{"formula": "orthorhombic Na2CdBr2Cl2", "sg": "Cmmm, no. 65", "xc": "r2SCAN+rVV10", "energy of formation [eV per atom]": -1.7}
{"formula": "tetragonal Sr2Au4Ga3Al", "sg": "P-4m2, no. 115", "xc": "DFT (r2SCAN)", "remark": "metallic, and in good metals electrons carry most of the heat", "bulk over shear modulus": 2.89, "longitudinal sound speed [km/s]": 3.52, "transverse sound speed [km/s]": 1.71, "mean sound speed [km/s]": 1.92, "Debye temperature [K]": 206, "minimum lattice thermal conductivity [W/(m K)]": 0.50}